Calculated properties

Cr$_{2}$SbTe (space group P$\bar{6}$m2), -1.2% biaxial strain in the (0001) plane / PBEsol / density of states within about 0.2 eV of the Fermi level: 0.590 states/eV per atom / mean Fermi velocity: 4.057 10⁵ m/s / spin polarisation near the Fermi level: 28.85 % / largest spin moment on one atom: 2.892 μB / energy relative to the unstrained cell: 2.662 meV/atom / mean in-plane stress, positive in tension: -1.808 GPa
TlAgLu$_{2}$ (space group Fm$\bar{3}$m), at 3 GPa / r2SCAN / density of states within about 0.2 eV of the Fermi level: 0.519 states/eV per atom / mean Fermi velocity: 3.963 10⁵ m/s
PtNiSi2 (space group Pmn21), at 12 GPa / PBEsol / density of states within about 0.2 eV of the Fermi level: 0.256 states/eV per atom
Re$_{2}$V$_{2}$TaSc (space group Imm2), +1.12% shear strain between [001] and [010] / PBEsol / density of states within about 0.2 eV of the Fermi level: 0.458 states/eV per atom / energy relative to the unstrained cell: 0.577 meV/atom / shear stress: 1.044 GPa
BiTe (space group R$\bar{3}$m) / PBE / density of states within about 0.2 eV of the Fermi level: 0.678 states/eV per atom
SnSi3CGe3 (space group Pmm2), -3.6% biaxial strain in the (001) plane, other dimensions held / LDA / density of states within about 0.2 eV of the Fermi level: 0.147 states/eV per atom
NiCoIrSi$_{6}$ (space group I4mm) / SCAN / density of states within about 0.2 eV of the Fermi level: 0.279 states/eV per atom
SnVS$_{4}$ (space group C2/m) / rVV10 / density of states within about 0.2 eV of the Fermi level: 0.467 states/eV per atom / spin polarisation near the Fermi level: 60.61 % / largest spin moment on one atom: 0.808 μB
VTiBa$_{2}$O$_{6}$ (space group P4/mmm), +3% uniaxial strain along [001], other dimensions held / r2SCAN / density of states within about 0.2 eV of the Fermi level: 0.171 states/eV per atom / spin polarisation near the Fermi level: 99.99 % / largest spin moment on one atom: 1.060 μB / energy relative to the unstrained cell: 8.600 meV/atom / uniaxial stress, positive in tension: 7.449 GPa
TiZr$_{2}$HfN$_{4}$ (space group Pmm2), +1% biaxial strain in the (001) plane / PBEsol / density of states within about 0.2 eV of the Fermi level: 0.291 states/eV per atom / energy relative to the unstrained cell: 3.911 meV/atom / mean in-plane stress, positive in tension: 5.680 GPa
Ge$_{3}$Si$_{2}$C (space group Imm2), at 10 GPa / PBE+D3(BJ) / density of states within about 0.2 eV of the Fermi level: 0.098 states/eV per atom
CrTiZrN3 (space group Imm2) / PBEsol / density of states within about 0.2 eV of the Fermi level: 0.363 states/eV per atom / spin polarisation near the Fermi level: -17.00 % / largest spin moment on one atom: 2.391 μB
PdAu6CoIn2 (space group P3m1) / AM05 (remark: not the ground state; doubtful) / density of states within about 0.2 eV of the Fermi level: 0.749 states/eV per atom
Bi$_{2}$ZrTiBr$_{2}$, freestanding sheet / PBE (remark: doubtful) / density of states within about 0.2 eV of the Fermi level: 0.530 states/eV per atom
Li$_{3}$As (space group Pm$\bar{3}$m) / SCAN / density of states within about 0.2 eV of the Fermi level: 0.449 states/eV per atom
NiPdFeMn (space group Pmmm) / r2SCAN / density of states within about 0.2 eV of the Fermi level: 0.480 states/eV per atom / mean Fermi velocity: 4.880 10⁵ m/s / spin polarisation near the Fermi level: -48.00 % / largest spin moment on one atom: 3.964 μB